Computed values

Crystal  System  Theory  Remark  Result
TiN(100)/ML WS₂ contact  -  r2SCAN+rVV10  -  unrelaxed interfacial cleavage energy 0.620 J/m2; sheet-to-surface distance 2.987 angstrom; contact work function 2.891 eV; VL shift on addition of the two-dimensional layer 1.092 eV
crystalline VZrN₂ deposited on HfO₂  -  DFT (r2SCAN)  a learned potential made the glass; this method failed its lab check  EWF 3.613 eV
Li₃P(0001)/YOF(0001) junction  -  r2SCAN+rVV10  -  work of separation 0.51 J/m2; d_min (film–substrate) 1.94 angstrom; potential step due to the interface dipole 0.07 eV
Pm-3m ThTe(110) on P-1 Mg2V2O7(001)  -  r2SCAN+rVV10 with HSE06 band edges  this method failed a lab check: a barrier's change between two metals on one substrate  barrier height Φ_Bn 0.33 eV; barrier height Φ_Bp 3.89 eV
antimony replacing germanium or silicon at the interface of Si₀.₅Ge₀.₅ grown on (001)-oriented germanium  0.78×10¹⁴/cm²  DFT (r2SCAN)  the alloy is an ordered stand-in  E_seg (from bulk Ge) -0.08 eV; impurity segregation energy (interface minus bulk Si₀.₅Ge₀.₅) 0.07 eV
interface of Ga₀.₁₈₇₅In₀.₈₁₂₅As with In₀.₃₇₅Ga₀.₆₂₅As₀.₆₈₇₅Sb₀.₃₁₂₅ on a (001) InP substrate  -  HSE06 + SOC  -  conduction band offset (In0.375Ga0.625As0.6875Sb0.3125 relative to Ga0.1875In0.8125As) 0.282 eV; valence band offset (Ga0.1875In0.8125As relative to In0.375Ga0.625As0.6875Sb0.3125) -0.268 eV; theoretical energy gap of Ga0.1875In0.8125As 0.421 eV; theoretical energy gap of In₀.₃₇₅Ga₀.₆₂₅As₀.₆₈₇₅Sb₀.₃₁₂₅ 0.435 eV
Pt_Co at the CoSi₂(001)/Si(001) interface with 0.5 ML Co  1.69×10¹⁴/cm²  hybrid DFT (HSE06)  an idealized interface; the same calculation in r2SCAN failed its lab check  change in the conduction-band Schottky barrier with dopant segregation (doped − undoped) -0.15 eV
NdS(100)/AgGaS₂(101) junction  -  r2SCAN+rVV10  this method failed a lab check: work of separation  work of separation 1.24 J/m2
Al in place of Si at the interface of SiO2 on Si(001), graded model  0.42×10¹⁴ per cm²  DFT (r2SCAN)  includes band bending; an idealized interface; this method failed its lab check  upward shift of the SiO₂ band edges relative to silicon caused by the dopant 0.28 eV
HfS₂(0001) grown on Ge(111)  -  r2SCAN+rVV10 with HSE06 band edges  -  valence band offset (HfS₂ relative to Ge) -0.90 eV; conduction band offset (HfS₂ relative to Ge) 0.27 eV
Ge/Si0.4375Ge0.5625 on Ge(110)  -  HSE06 + SOC  -  conduction band offset (Si₀.₄₃₇₅Ge₀.₅₆₂₅ relative to Ge) -0.103 eV; valence band offset (Ge relative to Si₀.₄₃₇₅Ge₀.₅₆₂₅) 0.282 eV; theoretical energy gap of Ge 0.716 eV; theoretical energy gap of Si₀.₄₃₇₅Ge₀.₅₆₂₅ 0.894 eV
film of Cr₃Si on Si(111), with segregated Mg  -  r2SCAN with HSE06 band edges  this method failed its lab check  barrier height Φ_Bn 0.30 eV; barrier height Φ_Bp 0.82 eV
cubic CdSe(110)/rhombohedral CuAlO₂(011̄2) junction  -  r2SCAN+rVV10  -  work of separation 0.75 J/m2; d_min (film–substrate) 2.43 angstrom; potential step due to the interface dipole 0.55 eV
Ti₀.₈Nb₀.₂O₂.₁/GaN  -  DFT (r2SCAN)  a learned potential made the glass  density of the insulating layer 3.519 g/cc; optical dielectric constant of the insulator 4.627
AgGaSe₂(110) grown on MgGeP₂(110)  -  r2SCAN+rVV10 with HSE06 band edges  not checked against measurements  valence band offset (AgGaSe₂ relative to MgGeP₂) 0.11 eV; conduction band offset (AgGaSe₂ relative to MgGeP₂) -0.59 eV
film of V₃Si on Si(110), with segregated Sb  -  DFT (r2SCAN)  -  γ_int 0.78 J/m2